Crystal & Space group & Case & Theory & Remark & Axial ⁹¹Zr hyperfine coupling b (A∥ = a + 2b) [MHz] \\
\hline
HfZrO4 & Pc & Sr on Hf's site next to Y on Hf's site, polar orthorhombic phase, Hf and Zr in alternate (001) planes, charge 0, spin 1/2, about C1 symmetry, nucleus: Zr with 7 O at 2.08 to 2.30 Å, 2.11 Å from the atom with the most spin & HSE & a lower, rearranged state exists; the isotropic part lacks core polarization & 0.42 \\
monoclinic ZrO2 & P21/c & Ni on Zr's site, charge -1, spin 1/2, about C1 symmetry, nucleus: Zr with 7 O at 2.05 to 2.30 Å, 3.8 Å from the atom with the most spin & HSE & hardly checked against measurements for such a metal; the isotropic part lacks core polarization & 1.01 \\
zircon (ZrSiO$_4$) & - & $\mathrm{N_{O}}$-$\mathrm{N_{O}}$ complex, charge -1, spin 1/2, about C1 symmetry, nucleus: Zr with 7 O at 2.12 to 2.35 Å and 1 N at 2.19 Å, 4.77 Å from the atom with the most spin & HSE & this charge is never the stable one; the isotropic part lacks core polarization & -2.03 \\